DFT results

According to r²SCAN, CaRh2TlSn (space group I4mm) (at 5 GPa) has a cell volume per atom of 21 Å^3/atom.
At the MS-PBEl level, tetragonal Mg3PtPd2 (space group P4/mmm, No. 123) shows a calculated bandgap of 0.0 eV.
At the Stillinger-Weber (force field) level, rhombohedral ordered Hg0.25Zn0.75S (space group R3m, No. 160) shows a cell volume per atom of 21 Å^3/atom.
According to PBEsol, tetragonal MgHgPb2P4 (space group I-4, No. 82) has an elastic stiffness coefficient c44 of 31.90 GPa, a Poisson's ratio (Voigt–Reuss–Hill average) of 0.317, a vL (polycrystal) of 3.787 km/s, a speed of sound (shear waves, polycrystal) of 1.960 km/s and a Debye temperature (elastic) of 219.5 K.